First-principles data

Calculations on the (0001) surface of 4H-Ge in P63/mmc (20.0 Å film, hydrogen-capped) with RPBE (remark: doubtful: it includes the strain energy of another functional's geometry) yield a surface energy referenced to the bulk and molecular H2 of 0.232 J/m2. With WC, we obtain for the (10-10) surface of 2H-SiC in P63mc (8.0 Å film, hydrogen-capped) (remark: doubtful: it includes the strain energy of another functional's geometry) a surface energy referenced to the bulk and molecular H2 of 0.021 J/m2. With revTPSS, we obtain for hexagonal diamond silicon(10-10) in P6_3/mmc (13.3 Å thick hydrogen-passivated film) (remark: doubtful: it includes the strain energy of another functional's geometry) a surface energy referenced to the bulk and molecular H2 of 0.117 J/m2. Calculations on ordered Ge0.75Si0.25(100) in C2/m (6.5 Å thick hydrogen-passivated film) with MACE-MPA-0 (machine-learned potential) yield a surface energy referenced to the bulk and molecular H2 of 0.267 J/m2. Calculations on wurtzite Si0.5Ge0.5(11-20) in P6_3mc (9.9 Å thick hydrogen-passivated film) with MS2 (remark: doubtful: it includes the strain energy of another functional's geometry) yield a surface energy referenced to the bulk and molecular H2 of 0.144 J/m2. With PBEsol, we obtain for Ge3 Si2 Sn1(100) in I-4m2 (6.1 Å thick hydrogen-passivated film) a surface energy referenced to the bulk and molecular H2 of 0.292 J/m2. Calculations on carbon(111) in Fd-3m (10.3 Å thick hydrogen-passivated film) with r2SCAN+rVV10 (remark: doubtful: it includes the strain energy of another functional's geometry) yield a surface energy referenced to the bulk and molecular H2 of -0.695 J/m2. Calculations on hexagonal diamond tin(0001) in P6_3/mmc (11.3 Å thick hydrogen-passivated film) with PBEsol yield a surface energy referenced to the bulk and molecular H2 of 0.373 J/m2. Calculations on ordered Si0.5Sn0.5(11-20) in P3m1 (6.4 Å thick hydrogen-passivated film) with PET-MAD-S 1.6 (machine-learned potential) yield a surface energy referenced to the bulk and molecular H2 of 0.397 J/m2. With PBEsol, we obtain for zinc-blende Sn0.5Ge0.5(110) (6.5 Å thick hydrogen-passivated film) a surface energy referenced to the bulk and molecular H2 of 0.415 J/m2. Calculations on the (010) surface of SnGeSi4 in Imm2 (6.1 Å film, hydrogen-capped) with PBE yield a surface energy referenced to the bulk and molecular H2 of 0.189 J/m2.